DFT results

β-Si3N4(0001) with 6.0 NH2 and 6.0 NH per nm², band of the bend of NH bonded to two Si (mixed with the torsion of NH2 bonded to Si; the lower in wavenumber of 2 such; one mode per cell) at the reacting site after the step N-H* + HfCl4 → N-HfCl3* + HCl, 1.5 nm² cell
functional: r2SCAN+rVV10
remark: the product may have lower forms
share of the named motion in the band: 54 %

bare Mo(110), band of the rock of CH3 bonded to three Mo (mixed with the symmetric Mo-C stretch of CH3 bonded to three Mo; the lower in wavenumber of 2 such; one mode per cell) at the reacting site after the step NMe2* → NMe* + CH3* (earlier: NMe2 is adsorbed alone), 1.1 nm² cell
functional: r2SCAN+rVV10
remark: the product may have lower forms
share of the named motion in the band: 77 %

hydroxylated α-Al2O3(0001) (15.3 bridging OH/nm²), band of the Ru-C stretch of CH bonded to two C and Ru (mixed with the skeletal bend at CH bonded to two C and Ru; the higher in wavenumber of 2 such; one mode per cell) at the reacting site after the step Ru(chd)(CO)3 → Ru(chd)(CO)2* + CO (chd = 1,3-cyclohexadiene), 1.4 nm² surface cell
functional: r2SCAN+rVV10
remark: the product may have lower forms; less sure, as it couples to atoms that were held
share of the named motion in the band: 28 %

α-cristobalite SiO2(101) with a single-silanol density of 4.9 nm⁻², band of the Si-O stretch of OH bonded to Si (mixed with the bend of OH bonded to Si; motion of the slab's own bonds; the lower in wavenumber of 2 such; 2 modes per cell) at the reacting site before the step O-MoOCl3* + NH3 → O-MoOCl2(NH2)* + HCl (earlier: MoOCl4 binds at O-H and loses Cl as HCl), 1.6 nm² surface cell
functional: r2SCAN+rVV10
remark: less sure, as it couples to atoms that were held
share of the named motion in the band: 47 %